Computed values

TiN(111) covered by 2/3 ML O + 1/3 ML OH, both on the N sites that continue the bulk lattice, Si atom (in Cl5Si2; bonded to 2 Cl and Si, and to O of the surface) of the adsorbed product of the step O-H* + Si2Cl6 → O-Si(SiCl3)Cl2* + HCl (SiCl3 = trichlorosilyl), adsorbate coverage of 1.08 per nm² / PBEsol ΔSCF on r2SCAN+rVV10 geometries (remark: not checked against measurements; an idealized termination; the product may have lower forms) / core-level Si 2p3/2 binding-energy shift (relative to Si bonded to 3 Cl and Si in gaseous Si2Cl6, after adding the adsorbate-free surface's work function): -2.72 eV